Calculated properties

* cubic boron nitride, H-for-N substitution (H_N), charge -2, H relaxed off the site, like an interstitial beside a vacancy: DFT-PBEsol (remark: from a small supercell, whose images affect the defect strongly; rough, as a distortion around the defect is nearly unstable) stretching constant k(H–N) for the nearest N among atoms neighboring H or its starting site 24.2 eV/Å², k_stretch(H–N) for the 2nd–3rd nearest N neighbouring H or its starting site -0.8 eV/Å², stretching constant k(H–B) for the nearest B among atoms neighboring H or its starting site 0.8 eV/Å², longitudinal force constant between H and the 2nd nearest of the B atoms neighboring it or its starting site 3.1 eV/Å², radial force constant for the 3rd to 4th shortest H–B contacts (counting B atoms neighbouring H or its unrelaxed site) 0.1 eV/Å², H–B stretching force constant for the 5th nearest B among the neighbors of H and of its initial site -0.2 eV/Å²